{"compound": "SnGeTe2", "space_group": "Cm", "system": "(010) surface, 6.4 Å film", "method": "r2SCAN meta-GGA", "remark": "doubtful: it includes the strain energy of another functional's geometry", "γ_surf [J m-2]": 0.34}
{"compound": "rhombohedral W3Re", "space_group": "R-3m", "method": "DFT (PBEsol)", "lattice parameter a [Å]": 8.864, "lattice parameter c [Å]": 2.723, "crystallographic density Dx [g/cm3]": 19.83, "⟨dNN⟩ [Å]": 2.715, "minimum nearest-neighbour distance [Å]": 2.715}
{"compound": "L12 LaTl3 (111)", "space_group": "Pm-3m", "system": "11.1 Å film", "method": "DFT (PBE)", "computed E_gap [eV]": 0.00, "measured": "bulk LaTl3 (AuCu3 type, Pm-3m): band gap = 0 eV (a metal, no gap)"}
{"compound": "Pt2CuZn", "space_group": "Fm-3m", "system": "(110) surface, 4.2 Å film", "method": "MACE-MPA-0 (machine-learned potential)", "γ_surf [J m-2]": 1.27}